DFT results

r²SCAN+D3(BJ) gives 4H-niobium diselenide a density of states within about 0.4 eV of the Fermi level of 0.722 states/eV per atom.
r²SCAN+rVV10 predicts that C substituting for N in Ti4InGeN2 in P-6m2 (1 in 8) has a density of states within about 0.4 eV of the Fermi level of 0.496 states/eV per atom.